Calculated properties

KFrCl2 in R-3m / PBEsol+SOC / lowest optical phonon at the zone centre (negative if imaginary) 60.35 cm⁻¹